First-principles data

r²SCAN+rVV10 gives tetragonal Cs2AgPdCl5 (P4/mmm) a Cs 5p orbital occupancy per atom of 6.0, an occupied Cs 5p band centre relative to the VBM of -7.19 eV, an Ag 4d orbital occupancy per atom of 9.8, an occupied Ag 4d band centre relative to the VBM of -2.61 eV, a Pd 4d orbital occupancy per atom of 8.8 and an occupied Pd 4d band centre relative to the VBM of -1.87 eV.
r²SCAN predicts that orthorhombic NbRh4Ga3 (Pmma) has a Nb 4d orbital occupancy per atom of 4.0, a band center ε_4d − E_F of occupied Nb states of -3.68 eV, a Rh 4d orbital occupancy per atom of 8.3, a band center ε_4d − E_F of occupied Rh states of -3.19 eV, a Ga 4s orbital occupancy per atom of 1.0 and a band center ε_4s − E_F of occupied Ga states of -7.90 eV.
r²SCAN gives tetragonal Au2Bi (I4/mmm) an Au 5d orbital occupancy per atom of 9.7, a band center ε_5d − E_F of occupied Au states of -4.38 eV, a Bi 6s orbital occupancy per atom of 2.0, a band center ε_6s − E_F of occupied Bi states of -10.97 eV, a Bi 6p orbital occupancy per atom of 3.2 and a band center ε_6p − E_F of occupied Bi states of -3.73 eV.
r²SCAN predicts that tetragonal Ce3Si6N11 (P4bm) has a Ce 5d orbital occupancy per atom of 1.3, an occupied Ce 5d band centre relative to the VBM of -4.54 eV, a Ce 4f orbital occupancy per atom of 1.2, an occupied Ce 4f band centre relative to the VBM of -0.51 eV, a Si 3p orbital occupancy per atom of 1.1 and an occupied Si 3p band centre relative to the VBM of -6.79 eV.
r²SCAN+rVV10 gives triclinic PbUF7 (P-1) a Pb 6s orbital occupancy per atom of 1.9, an occupied Pb 6s band centre relative to the VBM of -5.50 eV, a Pb 6p orbital occupancy per atom of 0.6, an occupied Pb 6p band centre relative to the VBM of -4.38 eV, a U 6d orbital occupancy per atom of 1.3 and an occupied U 6d band centre relative to the VBM of -5.35 eV.
r²SCAN gives tetragonal MgNbRu2 (P4/mmm) a Nb 4d orbital occupancy per atom of 4.1, a band center ε_4d − E_F of occupied Nb states of -2.88 eV, a Ru 4d orbital occupancy per atom of 7.6 and a band center ε_4d − E_F of occupied Ru states of -2.16 eV.
r²SCAN gives Pd6In3Ga (P21/m) a Pd 4d orbital occupancy per atom of 9.4, a band center ε_4d − E_F of occupied Pd states of -3.11 eV, an In 5s orbital occupancy per atom of 1.0, a band center ε_5s − E_F of occupied In states of -6.58 eV, an In 5p orbital occupancy per atom of 2.0 and a band center ε_5p − E_F of occupied In states of -3.83 eV.
r²SCAN+rVV10 gives rhombohedral Pb4SeS3 (R-3m) a Pb 6s orbital occupancy per atom of 1.9, an occupied Pb 6s band centre relative to the VBM of -7.49 eV, a Pb 6p orbital occupancy per atom of 1.5, a Se 4p orbital occupancy per atom of 4.6, an occupied Se 4p band centre relative to the VBM of -2.51 eV and a S 3p orbital occupancy per atom of 4.7.